{"compound": "InGaBAs3", "space_group": "Cm", "system": "on the lattice of InGaBP3", "method": "DFT-HSE06", "calculated lowest direct band-gap energy E_dir [eV]": 1.051}